1. tetragonal ordered Ga₀.₄Al₀.₆P (I4̄m2): DFT-PBE lowest optical phonon at the zone centre (negative if imaginary) 87.36 cm⁻¹, mean electronic relative permittivity 9.072, long-wavelength refractive index (mean over directions) 3.012
2. tetragonal InLiO (P4̄2m): MACE-MPA-0 (machine-learned potential) lowest optical phonon at the zone centre (negative if imaginary) -218.8 cm⁻¹
3. zinc-blende InAs (F-43m), +2.25% biaxial strain in the (110) plane: PBEsol+D3(BJ)-ATM lowest optical phonon at the zone centre (negative if imaginary) 205.8 cm⁻¹
4. diamond (C), +0.5% biaxial strain in the (001) plane: DFT-PBE lowest optical phonon at the zone centre (negative if imaginary) 1278 cm⁻¹, mean electronic relative permittivity 5.872, long-wavelength refractive index (mean over directions) 2.423, birefringence (extraordinary less ordinary index) -0.015; vs lab value: unstrained C (diamond, Fd-3m): electronic permittivity 5.7 (square of refractive index), refractive index 2.41 (at 600 nm); unstrained C (graphite, P63/mmc): size of the birefringence 0.5 (single crystal)
5. atokite (Pd₃Sn): MACE-MPA-0+D3(BJ) (machine-learned potential) lowest optical phonon at the zone centre (negative if imaginary) 117.4 cm⁻¹
6. trigonal Sn₃S₂Te (P3̄m1), on the lattice of Pb3S2Te: DFT-r2SCAN lowest optical phonon at the zone centre (negative if imaginary) -112.0 cm⁻¹
7. L12 Pt₃Sn: DFT-PBE lowest optical phonon at the zone centre (negative if imaginary) 82.64 cm⁻¹
8. tetragonal NaSb (P4/mmm), on the lattice of NaPb: DFT-PBE lowest optical phonon at the zone centre (negative if imaginary) 90.70 cm⁻¹
9. orthorhombic AuAlF₄ (Cmmm), on the lattice of AgAlF4: DFT-PBEsol lowest optical phonon at the zone centre (negative if imaginary) -82.16 cm⁻¹
10. Ca2MgZnN2I2 (Cmm2): PET-OMat-S (machine-learned potential) lowest optical phonon at the zone centre (negative if imaginary) 51.79 cm⁻¹
11. rhombohedral SrSc₂HfO₆ (R32): DFT-PBEsol lowest optical phonon at the zone centre (negative if imaginary) -214.9 cm⁻¹
12. LiCaN (Pnma), -2% biaxial strain in the (001) plane: DFT-PBEsol lowest optical phonon at the zone centre (negative if imaginary) 120.7 cm⁻¹, mean electronic relative permittivity 5.908, long-wavelength refractive index (mean over directions) 2.431
13. cubic Ca₃ZnO₄ (Pm3̄m): DFT-PBEsol lowest optical phonon at the zone centre (negative if imaginary) -165.2 cm⁻¹, birefringence (extraordinary less ordinary index) 0.000
14. GeSe, sheet, -2% biaxial strain in its plane: DFT-PBEsol lowest optical phonon at the zone centre (negative if imaginary) 70.37 cm⁻¹
15. SnSi3C4 (P-43m), -1.6% uniaxial strain along [111]: DFT (LDA) lowest optical phonon at the zone centre (negative if imaginary) 221.9 cm⁻¹, mean electronic relative permittivity 7.824, long-wavelength refractive index (mean over directions) 2.797
16. monoclinic Si₃CO₈ (C2): SevenNet-0 (machine-learned potential) lowest optical phonon at the zone centre (negative if imaginary) 49.92 cm⁻¹